Simulation summary

Compound & Symmetry & System & Theory & Surface energy [J/m2] \\
\hline
Re4Al3 & R-3 & (14-50) surface & r²SCAN & 1.93 \\